Calculations on InNF in C2/m, no. 12 with r²SCAN+rVV10 (remark: has imaginary modes) yield a frequency of the most unstable phonon mode of -97 cm-1 and an upper limit of the phonon spectrum of 2391 cm-1.
With HSE06 + SOC, we obtain for electrons in the conduction band of barium yttrium tungsten oxide Ba₃Y₂WO₉ in P3̄m1, no. 164 a maximum power factor divided by relaxation time at room temperature of 24 ×10¹⁰ W/(m K² s), a maximum power factor divided by relaxation time at 600 K of 39 ×10¹⁰ W/(m K² s) and a maximum power factor divided by relaxation time at 900 K of 44 ×10¹⁰ W/(m K² s).